Computed values

optB86b-vdW on r²SCAN geometries gives Ir substituting for Si in moly disilicide (I4/mmm, tetragonal) (remark: not checked against measurements; may not be converged with the cell's size) a solution energy (against bulk Ir and bulk Si) of 2.92 eV.